Computed values

When Ta(NtBu)(NEt2)3 adsorbed on bare rutile TiO2(110) (adsorbed as the whole molecule, 0.65 per square nanometre) is calculated with r2SCAN+rVV10 (remark: at best metastable, as a reacted form is lower in r2SCAN+rVV10), the length of the shortest adsorbate-to-surface H-Ti bond is 2.27 Å, the largest Δr(Ta–N) upon adsorption is 0.045 Å, the largest Δr(C–H) upon adsorption is 0.029 Å and the largest Δr(C–N) upon adsorption is -0.018 Å.